First-principles data

H2MgO8Se2 (P21/c); r2SCAN; root-mean-square displacement of Mg along one axis at 0 K: 0.054 Å; root-mean-square displacement of H along one axis at 0 K: 0.138 Å; root-mean-square displacement of Se along one axis at 0 K: 0.040 Å; root-mean-square displacement of O along one axis at 0 K: 0.067 Å
calcium gallium arsenide (Ca3GaAs3) (Pnma); r2SCAN; root-mean-square displacement of Ca along one axis at 0 K: 0.054 Å; root-mean-square displacement of Ga along one axis at 0 K: 0.044 Å; root-mean-square displacement of As along one axis at 0 K: 0.043 Å
AsCs2LiO4 (Cmc21); r2SCAN; root-mean-square displacement of Cs along one axis at 0 K: 0.047 Å; root-mean-square displacement of Li along one axis at 0 K: 0.083 Å; root-mean-square displacement of As along one axis at 0 K: 0.041 Å; root-mean-square displacement of O along one axis at 0 K: 0.069 Å
low-temperature lithium orthoarsenate; r2SCAN; root-mean-square displacement of Li along one axis at 0 K: 0.080 Å; root-mean-square displacement of As along one axis at 0 K: 0.036 Å; root-mean-square displacement of O along one axis at 0 K: 0.057 Å